Calculated properties

Formula, Space group, Case, experiment, Functional, Eg (PBEsol+U+V) [eV]
rutile MnO2, -, element: Mn, band gap 0.26 eV (β), PBEsol+U+V (U and V by linear response), 0.57
Cu4Mn3FeIn8O20, "Pmm2, orthorhombic", element: Mn, -, PBEsol+U+V (U and V by linear response), 0.47